* Co3RhN (Pm-3m), C_N, sublattice concentration 1/8: HISS largest on-site spin moment 2.167 μB
* cuprite Cu2O, Mo_Cu, sublattice concentration 1/32: r2SCAN (remark: doubtful) largest on-site spin moment 2.358 μB
* Rb2NiCl5 (I4mm): EV93 largest on-site spin moment 0.716 μB
* Sc5Cu5O13 (P1): r2SCAN largest on-site spin moment 0.595 μB